crystal & method & remark & result \\
\hline
the reaction CH3CCHC(CH2)O* → CH3CCHCCH2* + O* on Al-terminated θ-CuAl2(001) & RPBE//rev-vdW-DF2 & - & forward barrier E$_a$,fwd, referenced to the adsorbed reactant 0.98 eV \\
SiHBr$_3$(ads) → SiHBr$_2$(ads) + Br(ads) on TiSi(210) (Si termination, b < c < a setting) & RPBE//rev-vdW-DF2 & it probably has a faster way to split & forward barrier E$_a$,fwd, referenced to the adsorbed reactant 0.13 eV; TS energy vs. gas-phase reactant -0.33 eV \\